DFT results

Within r²SCAN, LaY2Au6 [Immm, no. 71] is found to have a η of the EFG at La of 0.39.

CoRh2Ir [Pmmm] was studied in r²SCAN, where its η of the EFG at Co equals 0.41.

Within r²SCAN, Fe2Ni5Ir2 [C2/m, no. 12] is found to have a η of the EFG at Fe of 0.46, a Vzz at the Ir nucleus of 6.55 ×10²¹ V/m², a η of the EFG at Ir of 0.57, an absolute value of eQV_zz/h at the iridium nucleus of 129 MHz and an Ir NQR frequency ν_NQR (highest line) of 68.1 MHz.

Within r²SCAN, Ba2BiIrO6 [P-1, no. 2] is found to have a η of the EFG at Bi of 0.36.

Within r²SCAN, V2RuPt8 [C2/m, no. 12] is found to have a η of the EFG at V of 0.06 and a η of the EFG at Ru of 0.37.

Within r²SCAN, Sr4MgAu [P21/m, no. 11] is found to have a η of the EFG at Mg of 0.51, a Vzz at the Au nucleus of 6.54 ×10²¹ V/m² and a η of the EFG at Au of 0.91.

Pd2Cu2Ag2Au [C2/m, no. 12] was studied in r²SCAN, where its η of the EFG at Pd equals 0.01.

Within r2SCAN+rVV10, RbIn2UBr8 [P2/m, no. 10] is found to have a η of the EFG at Rb of 0.33.